Calculations on TlCaErBr₆ (space group P-31c) with r²SCAN+rVV10 shifted to the HSE06 gap yield a refractive index at 589 nm (across c) of 1.92 and a refractive index at 589 nm (along c) of 1.91.

With r²SCAN shifted to the HSE06 gap, we obtain for CuPd2F6 (space group P42/mnm) a refractive index at 589 nm (across c) of 1.87 and a refractive index at 589 nm (along c) of 1.85.

With r²SCAN+U shifted to the HSE06 gap, we obtain for CsNiScF₆ (space group Imma) a refractive index at 589 nm (along a) of 1.52, a refractive index at 589 nm (along b) of 1.49 and a refractive index at 589 nm (along c) of 1.51.

Calculations on Na₂SrCeBr₈ (space group P2/m) with r²SCAN+rVV10 shifted to the HSE06 gap yield a refractive index at 589 nm (at 35° from a) of 2.09, a refractive index at 589 nm (at 33° from c) of 2.19 and a refractive index at 589 nm (along b) of 2.23.

Calculations on Tl₂PbHgO₂ (space group P2₁/m) with r²SCAN+rVV10 shifted to the HSE06 gap yield a refractive index at 589 nm (nearly perpendicular to the bc plane) of 3.39, a refractive index at 589 nm (along b) of 3.49 and a refractive index at 589 nm (at 5° from c) of 3.74.

With r²SCAN+rVV10 shifted to the HSE06 gap, we obtain for C₉H₄N₂O₄Pb (space group P2₁/c) a refractive index at 589 nm (perpendicular to the ab plane) of 1.76, a refractive index at 589 nm (along a) of 2.10 and a refractive index at 589 nm (along b) of 2.23.

Calculations on Nd₂OsO₅ (space group I4/m) with r²SCAN shifted to the HSE06 gap yield a refractive index at 589 nm (across c) of 2.30 and a refractive index at 589 nm (along c) of 2.90.

With r²SCAN+rVV10 shifted to the HSE06 gap, we obtain for CsYGeSe3 (space group P21/m) a refractive index at 589 nm (at 21° from c) of 2.52, a refractive index at 589 nm (at 44° from a) of 2.62 and a refractive index at 589 nm (along b) of 3.73.

Calculations on CsScSn₂F₈ (space group P-1) with r²SCAN shifted to the HSE06 gap yield a refractive index at 589 nm (at 41° from b) of 1.60, a refractive index at 589 nm (at 46° from a) of 1.66 and a refractive index at 589 nm (nearly perpendicular to the ab plane) of 1.83.

With r²SCAN+rVV10 shifted to the HSE06 gap, we obtain for CsRbAgCl₃ (space group P2₁/m) a refractive index at 589 nm (at 32° from a) of 1.63, a refractive index at 589 nm (at 21° from c) of 1.64 and a refractive index at 589 nm (along b) of 1.65.

Calculations on Li₄CoPtO₆ (space group C2) with r²SCAN+U shifted to the HSE06 gap yield a refractive index at 589 nm (perpendicular to the ab plane) of 2.49, a refractive index at 589 nm (along b) of 2.79 and a refractive index at 589 nm (along a) of 2.84.

With r²SCAN shifted to the HSE06 gap, we obtain for KPrCr₂O₈ (space group P-3m1) a refractive index at 589 nm (across c) of 1.95 and a refractive index at 589 nm (along c) of 1.99.

With r²SCAN+rVV10 shifted to the HSE06 gap, we obtain for MnPS₃ (space group P-31m) a refractive index at 589 nm (across c) of 2.69 and a refractive index at 589 nm (along c) of 2.31.

With r²SCAN+rVV10 shifted to the HSE06 gap, we obtain for CsLuBeSe3 (space group Cmcm) a refractive index at 589 nm (along a) of 2.41, a refractive index at 589 nm (along b) of 2.28 and a refractive index at 589 nm (along c) of 2.40.

With r²SCAN+rVV10 shifted to the HSE06 gap, we obtain for FrCdCmSe₃ (space group Cmcm) a refractive index at 589 nm (along a) of 2.56, a refractive index at 589 nm (along b) of 2.41 and a refractive index at 589 nm (along c) of 2.57.

With r²SCAN shifted to the HSE06 gap with spin–orbit coupling, we obtain for TlH₂Cl₃ (space group C2/c) a refractive index at 589 nm (at 40° from c) of 1.78, a refractive index at 589 nm (at 17° from a) of 1.90 and a refractive index at 589 nm (along b) of 1.90.

Calculations on (NH₄)₂SnP₄O₁₃ (space group P-1) with r²SCAN+rVV10 shifted to the HSE06 gap yield a refractive index at 589 nm (at 30° from b) of 1.58, a refractive index at 589 nm (at 29° from a) of 1.58 and a refractive index at 589 nm (at 31° from c) of 1.59.

With r²SCAN shifted to the HSE06 gap, we obtain for EuCN2 (space group Pnma) a refractive index at 589 nm (along a) of 2.18, a refractive index at 589 nm (along b) of 2.09 and a refractive index at 589 nm (along c) of 2.43.

With r²SCAN+rVV10 shifted to the HSE06 gap, we obtain for C₁₄H₁₆CuN₂O₆ (space group P2₁/c) a refractive index at 589 nm (along b) of 1.61, a refractive index at 589 nm (at 25° from a) of 1.70 and a refractive index at 589 nm (at 62° from c) of 1.76.

With r²SCAN+rVV10 shifted to the HSE06 gap, we obtain for CaGe3Se4 (space group Pm) a refractive index at 589 nm (at 15° from c) of 4.32, a refractive index at 589 nm (at 14° from a) of 4.68 and a refractive index at 589 nm (along b) of 5.09.

With r²SCAN shifted to the HSE06 gap, we obtain for BaCe2NiS5 (space group I4/mcm) a refractive index at 589 nm (across c) of 3.00 and a refractive index at 589 nm (along c) of 3.98.

Calculations on Tl2ZnSnBr6 (space group R-3) with r²SCAN+rVV10 shifted to the HSE06 gap yield a refractive index at 589 nm (across c) of 2.48 and a refractive index at 589 nm (along c) of 2.37.

With r²SCAN shifted to the HSE06 gap, we obtain for Na₃Cr₃TiS₈ (space group R-3m) a refractive index at 589 nm (across c) of 2.84 and a refractive index at 589 nm (along c) of 2.65.

Calculations on CdGa₂I₂Br₂ (space group C2/m) with r²SCAN+rVV10 shifted to the HSE06 gap yield a refractive index at 589 nm (at 55° from c) of 2.51, a refractive index at 589 nm (at 25° from a) of 2.59 and a refractive index at 589 nm (along b) of 2.61.